{"compound": "otherwise bare Y2O3(111) slab in the bixbyite structure carrying 9.3 adsorbed HBr per nm²", "system": "surface area of 1.94 nm² per cell", "method": "r2SCAN+rVV10", "remark": "a rebuilt layer, which a real surface needn't reach", "mean atoms-in-molecules (AIM) charge by Bader partitioning for added H with O coordination number 1 [e]": 0.59, "average H–O distance for added H with 1 bonded O neighbours [Å]": 0.987}
{"compound": "buckled-dimer Si0.5Ge0.5(100)p(2×2) surface without adsorbates", "system": "surface Ge atom (bonded to 2 Ge and Si, and to W of the adsorbate; 0.5 Å below the adsorbate-free surface's top heavy atom) beside reacted WF6 (split into F5W (on Ge and Si) and F (on Si)), surface coverage 0.82 nm⁻²", "method": "r2SCAN on r2SCAN+rVV10 geometries", "remark": "one random arrangement of the alloy; other products may be lower; less sure, as electrons probably drifted into a level that the hole pulls down", "Bader atomic charge q(Ge) in the core-hole final state, hole charge counted [e]": -0.49}
{"compound": "reaction Ta((CH3)3CN)(HN(CH3)2)(NH2)* → Ta((CH3)3CN)(NH2)* + HN(CH3)2* on N-terminated ε-TaN(10-11)", "method": "rev-vdW-DF2", "remark": "this method missed its lab check; the saddle is mainly another motion than the bond's breaking", "E_a from the adsorbed reactant [eV]": 1.38}
{"compound": "amorphous Ga-Zn oxide (Ga:Zn = 2:1)", "system": "Ga atom (bonded to 4 O at 1.81 to 1.87 Å) (the highest in coupling of 3 such), defect-free, quenched sample 5", "method": "r2SCAN with semicore states", "remark": "such values missed their lab check; a learned potential made the glass", "⁷¹Ga quadrupolar coupling constant C_Q [MHz]": 17.8}
{"compound": "Ge(100)-(2×1), with one H on each dimer atom", "system": "O atom (in HO3; bonded to 2 O) of reacted O3 (turned into HO3 (with H from the slab, on Ge)), coverage 0.78 per nm²", "method": "r2SCAN ΔSCF on r2SCAN+rVV10 geometries", "remark": "not checked against measurements; other products may be lower; less sure, as electrons probably drifted into a level that the hole pulls down", "O 1s BE shift relative to gas-phase O3, O bonded to 2 O [eV]": -8.66, "core-hole screening contribution to the O 1s shift relative to O bonded to 2 O in the gas-phase O3 molecule [eV]": -3.45}
{"compound": "W(CO)6 on clean Pt(111)", "system": "coverage 0.94 per nm², reacted: split into WC5O5 (on Pt) and CO (on Pt), 1 W-C bond opened", "method": "r2SCAN+rVV10", "remark": "this method missed its lab check; other products may be lower", "reactive chemisorption energy, gas-phase reference (negative = exothermic) [eV]": -4.03}
{"compound": "baddeleyite (zirconium oxide)", "system": "Pd-for-Zr substitution, q = -1, S = 1/2, approximately C1 symmetry", "method": "PBEsol on HSE06 geometries", "net spin magnetization summed over all O sites [electrons]": 0.38, "net spin magnetization summed over all Pd sites [electrons]": 0.58, "net spin magnetization summed over all Zr sites [electrons]": 0.04}
{"compound": "In-Ga-Zn oxide (amorphous, 2:1:2 metal atomic ratio)", "system": "O atom (neighbours Ga at 1.93 Å (which has 3 O), In at 2.06 Å (5 O), In at 2.08 Å (4 O); 2.99 Å from the defect) at an O vacancy (charge 0; the missing O was bonded to 1 In, 1 Ga and 1 Zn; nearest metals Ga at 1.7 Å, Zn at 1.8 Å, Zn at 2.6 Å, In at 2.9 Å and Ga at 3.7 Å), broadening of 1 eV, energy axis shifted so the ZnO peak matches experiment", "method": "r2SCAN with half a core hole", "remark": "such values missed their lab check; a learned potential made the glass", "X-ray absorption onset E_onset at the O K edge (0.25 Mb criterion) [eV]": 531.07, "normalized first moment of the O K-edge XAS spectrum over 528–548 eV [eV]": 538.36, "energy position of peak 1 of 2 in the O K-edge X-ray absorption near-edge structure [eV]": 535.9, "O K-edge photoabsorption peak location (no. 2 of 2) [eV]": 538.7}
{"compound": "XeF2 adsorbed on hydroxylated bixbyite In2O3(111), with 3.4 bridging OH per nm²", "system": "coverage 0.56 per nm², reacted: split into Xe (unbound) and 2 × F (on In), 2 Xe-F bonds opened", "method": "rev-vdW-DF2//r2SCAN+rVV10", "remark": "not checked against measurements; other products may be lower", "reactive chemisorption energy, gas-phase reference (negative = exothermic) [eV]": -1.33}
{"compound": "diffusion of the interstitial C along the coincidence interface of Si-terminated CoSi2(111) with bcc Ta(110)", "system": "5:8 coincidence cell, rotation angle 24.7°, Ta strained by 0.5% and -1.5%", "method": "r²SCAN", "remark": "this method missed its lab check; an idealized interface; the defect probably lies lower away from the interface", "migration energy along [-101] [eV]": 1.26, "migration energy along [1-21] [eV]": 1.26}
{"compound": "aqueous oxidation of the Ge-Si bond of Ge(OH)-Si at a corner of a ten-atom cage cut from silicon and capped with H, as on a (111) face, with Si elsewhere (a cluster model of SiGe) by HO2⁻", "system": "explicit solvation by 3 extra waters, 1 molar etchant, oxidation in more than one elementary step", "method": "LC-ωPBE-D3(BJ)/SMD//B3LYP-D4", "remark": "this method missed its lab check; ωB97M-V's barriers for Ge and SiGe are far above those from measured etch rates", "ΔG‡(25 °C, largest rise from reactants or any earlier minimum) [kJ/mol]": 62.1, "log10(k_Eyring/s⁻¹) per bond at 25 °C with 1 mol/L etchant": 1.9}
{"compound": "ZrCp2Cl2 adsorbed on Al-terminated D023-ZrAl3(110)", "method": "detailed balance with unit sticking on r2SCAN+rVV10//rev-vdW-DF2", "remark": "the same calculation in rev-vdW-DF2 missed its lab check on binding energies", "log10 of the thermal desorption rate constant k_des in s⁻¹ at 200 °C": 6.9, "log10 of the thermal desorption rate constant k_des in s⁻¹ at 300 °C": 8.7, "log10 of the thermal desorption rate constant k_des in s⁻¹ at 400 °C": 9.9}
{"compound": "SiFI3* → SiI3* + F* on Si-terminated HfSi(210) (b < c < a)", "method": "harmonic transition-state theory on rev-vdW-DF2", "remark": "this method missed its lab check on barriers; it probably has a faster way to split", "log10 of the fraction of gas-phase collisions with the surface that lead to reaction at 300 °C": 0.0}
{"compound": "parallel bilayer of WSi2N4 sliding from AbBcBbA BcCaCcB to AbBcBbA CaAbAaC stacking", "system": "compressed along the stacking direction at 2 GPa, stacking written bottom first, anions in caps", "method": "rev-vdW-DF2", "remark": "not checked against measurements", "E_DW (shear wall, FK model) [eV/nm]": 1.986, "E_DW (tensile wall, FK model) [eV/nm]": 3.309, "FK-model width of a tensile domain boundary [nm]": 9.78}
{"compound": "bare rutile GeO2(110)", "system": "ordered monolayer of the amine C4H11N (R-NH2 → RNH2*, R = butyl), grafting density 2.8 molecules/nm², 1 per simulation cell", "method": "rev-vdW-DF2", "remark": "this kind of calculation missed its lab check; sensitive to the slab's thickness; such tilts were far too large", "θ_tilt of the chains (vs surface normal) [degrees]": 67}
{"compound": "SiO2 on the (001) surface of Si0.75Ge0.25 constrained in plane to the silicon lattice", "system": "Si atom (bonded to 2 Si at 2.30 to 2.31 Å and 1 Ge at 2.38 Å; 0.0 Å from the defect's centre; 0.9 Å into the Si0.75Ge0.25 from the interface) at a Si dangling bond (backed by two Si and one Ge, a centre of the Pb family) (charge 0; spin moment 1 μB; 0.9 Å into the Si0.75Ge0.25 from the interface) in a stack", "method": "HSE", "remark": "one small model of the interface; the alloy is an ordered stand-in", "ground-state intrinsic atomic orbital (IAO) charge on the silicon atom [e]": -0.05}
{"compound": "TiN (titanium mononitride)", "space_group": "Fm-3m", "system": "freestanding (100) thin film (t = 1.06 nm), 5 atomic layers thick, top surface covered by an ordered fluorine overlayer at 5.6 atoms nm⁻²", "method": "RPBE on rescaled r2SCAN geometries", "electronic density of states D(E_F) per atom of the conducting material [states/(eV atom)]": 0.495}
{"compound": "antiferrodistortive strontium titanium oxide", "system": "Au-for-Ti substitution, charge -2, spin 1/2, about C1 symmetry, nucleus: O with 1 Ti at 1.75 Å, 1 Au at 2.31 Å and 3 Sr at 2.45 to 3.08 Å, 2.31 Å from the atom with the most spin", "method": "r2SCAN on HSE06 geometries", "remark": "this charge is never the stable one; some of the distortion may be the host's own", "¹⁷O nuclear quadrupole coupling e²Qq/h [MHz]": -1.67, "atomic spin population (Voronoi partitioning) [electrons]": -0.004}
{"compound": "gaseous AsCl2(NiPr2)", "system": "name: dichloro(diisopropylamino)arsine", "method": "G0W0@ωB97X-D3(BJ)//ωB97X-D3(BJ)", "remark": "not checked against measurements", "vertical ionization energy from occupied level 27 (counted from the HOMO, degenerate levels as one) [eV]": 28.4}
{"compound": "perovskite CaTiO3 supercell of 8 formula units with 2 Ca replaced by Bi and another 1 Ca removed", "system": "lowest-energy configuration found, zero stress, space group Pm, pseudocubic axes a ≤ b ≤ c, single-domain response at 0 K and constant strain", "method": "r2SCAN+rVV10 with PBEsol's Born charges and ε∞", "remark": "this method missed its lab check; the perovskite cell's tilts and polarity may come from its cation order; the cell is polar, so this may be a frozen ferroelectric's response; r2SCAN+rVV10 overestimates undoped CaTiO3's permittivity", "mean static dielectric constant ε_0": 172, "static dielectric constant ε_0 in the a direction": 202, "b-axis static k value": 197, "static dielectric tensor component ε_cc": 117}
{"compound": "protonolysis reaction Nb(CH3O)5(g) + HCl(g) → Nb(CH3O)4Cl(g) + CH3OH(g)", "method": "ωB97M-V//ωB97X-D3(BJ)", "κ_Eck at 100 °C for the highest-lying TS": 1, "κ_Eck at 200 °C for the highest-lying TS": 1, "κ_Eck at 300 °C for the highest-lying TS": 1, "κ_Eck at 400 °C for the highest-lying TS": 1}
{"compound": "pristine Si(100) in the p(2×2) buckled-dimer reconstruction after an uptake of 8.5 H atoms nm⁻²", "system": "recoil ejection of SiH2 from the surface, whole SiH2 group kicked along the outward surface normal, 2 Si–Si bonds to the surface, group's Si atom 1.28 Å below the topmost atom, 1.18 nm² cell, 0 K", "method": "RPBE on r2SCAN geometries", "remark": "the same calculation in r2SCAN missed its lab check on differences between elements' cohesive energies", "energy to remove a neutral SiH2 fragment to infinity without any relaxation [eV]": 4.37}
{"compound": "NiAl (nickel monoaluminide)", "space_group": "Pm-3m", "system": "germanium atoms randomly occupying aluminum lattice sites, 25.0 defects per 100 lattice sites, i.e. 50% of the Al sublattice", "method": "GGA-PBEsol", "mass per unit volume [g/cm³]": 7.49, "ΔV/V_0 vs. the defect-free crystal with equal site count (uncertainty ≥ 0.5 percentage points) [%]": 3.0}
{"compound": "PtSSe over HfS2 (S, Pt and Se planes from the bottom up) under AbC AbC-to-AbC BcA sliding", "system": "stacking sequence read from the bottom up, capital letters denote anions, lattice-matched by strain", "method": "HSE06-D3(BJ) on r2SCAN+rVV10 geometries", "remark": "not checked against measurements", "change in the vacuum-to-vacuum electric potential difference, top minus bottom [mV]": 91.7, "switchable P_2D (half the absolute change in vertical dipole per area) [pC/m]": 0.406}
{"compound": "(101) surface of α-cristobalite SiO2 with 4.9 Q³ silanols/nm²", "system": "band of the bend of OH bonded to Ge (the lower in wavenumber of 2 such; one mode per cell) at the reacting site after the step Ge-O-H* + Hf(NMe2)4 → Ge-O-Hf(NMe2)3* + HNMe2 (earlier: GeCl4 binds at O-H and loses Cl as HCl, then H2O replaces the grafted group's Cl with OH, releasing HCl (three times)), in-plane cell area of 1.6 nm²", "method": "GGA-PBEsol", "remark": "not checked against measurements; the product may have lower forms; rough, from few k-points", "integrated IR absorption intensity per cell, summed over both in-plane polarisations [km/mol]": 88}
{"compound": "Ru occupying Al sites at the coincidence-lattice interface of NiAl(110) against Si-terminated SiC(111) of the 3C polytype", "system": "1 solute per 1.16 nm², 10:14 surface unit cell match, twist angle 10.9°, SiC strain 1.4% and -0.6%", "method": "r²SCAN", "remark": "not checked against measurements; an idealized interface, with no sites tried inside the SiC", "E_seg^FS, substitutional solute from bulk NiAl to the NiAl fracture surface (negative = bound) [eV]": -0.18}
{"compound": "a-InGaZnO4 obtained at a quenching rate of 3 K ps⁻¹", "system": "Ga atom (neighbours O at 1.85, 1.88, 1.92, 1.94 and 2.23 Å; nearest metal Zn at 2.91 Å; 2.34 Å from the defect) at an O vacancy (charge +2; the missing O was bonded to 2 In and 1 Ga; nearest metals Ga at 2.3 Å, In at 2.5 Å, Zn at 2.6 Å, In at 2.9 Å and Zn at 3.2 Å)", "method": "HSE06 on r2SCAN geometries", "remark": "such values missed their lab check; a learned potential made the glass; includes a lasting rearrangement of the glass", "⁷¹Ga quadrupolar coupling constant C_Q [MHz]": -29.8, "quadrupolar asymmetry": 0.46}
{"compound": "a-Si4O5N2", "system": "reaction Si-O + HCl → Si-Cl + H-O of one molecule with one Si-O bond, for one representative 1.62 Å Si–O bond, attacked Si coordinated by 3 O and 1 N, leaving O by 2 Si, Si–O–Si angle 124°", "method": "r2SCAN+rVV10", "remark": "a learned potential made the glass", "ΔE_ZPE (free gas + empty glass → pre-reactive complex) [eV]": 0.06}
{"compound": "solid Zn(C8H14NO)2 (C8H14NO has SMILES CCCN=C(C)C=C(C)[O-])", "system": "molecular solid, SG C2, 2 f.u./primitive cell", "method": "r2SCAN+rVV10//rev-vdW-DF2", "remark": "the same calculation in rev-vdW-DF2 missed its lab check on differences between like compounds", "ΔH_subl at T = 298 K [kJ/mol]": 145.5}
{"compound": "amorphous GeSe2", "system": "one Ne atom, at one cell's bottleneck, centred 2.62 Å from the nearest atom of the undisturbed glass, closest contact Ne to Se 2.84 Å", "method": "r2SCAN on r2SCAN+rVV10 geometries", "remark": "not checked against measurements; a learned potential made the glass", "permeation barrier (highest point on the lowest-barrier path through the glass, relative to the free gas) [eV]": 0.40, "E_a for diffusion (highest transition state on the easiest route through the glass vs. the most stable site) [eV]": 0.45}
{"compound": "O vacancy near the interface of monoclinic HfO2 with its (001) face on amorphous SiO2", "system": "2.0 Å into the a-SiO2 from interface 1", "method": "HSE", "remark": "one site in one model; a metastable level; a nearby site is lower; a lower state of another sort isn't counted; this method missed its lab check", "ε(+1/0) − E_VBM (monoclinic HfO2) [eV]": 4.03}
{"compound": "AlN, layered hexagonal, buckling suppressed by constraint, cation-site dopants Be (12.5%) and Hf (12.5%)", "system": "cell and ions relaxed to zero stress, single Al36Be6Hf6N48 SQS cell", "method": "GGA-PBEsol", "remark": "not checked against measurements", "a-axis lattice constant [Å]": 3.316, "lattice constant c [Å]": 4.259}